{"formula": "OH-terminated α-cristobalite SiO₂(101) with 4.9 single Si-OH groups per nm²", "case": "band of the O-H stretch of OH bonded to Hf (the higher in wavenumber of 2 such; one mode per cell) at the reacting site after the step O-HfCl2(OH)* + H2O → O-HfCl(OH)2* + HCl (earlier: HfCl4 binds at O-H and loses Cl as HCl, then H2O replaces the grafted group's Cl with OH, releasing HCl), 1.6 nm² cell", "xc": "PBEsol", "remark": "not checked against measurements; the product may have lower forms", "I_IR per cell (E ⊥ surface) [km/mol]": 100}
{"formula": "bare Ru(0001)", "case": "band of the antisymmetric deformation of CH3 bonded to N (the higher in wavenumber of 2 such; one mode per cell) at the reacting site after the step NMe2* → MeN=CH2* + H* (earlier: NMe2 is adsorbed alone), 1.0 nm² cell", "xc": "rev-vdW-DF2", "remark": "not checked against measurements; the product may have lower forms", "I_IR per cell (E ⊥ surface) [km/mol]": 3.1}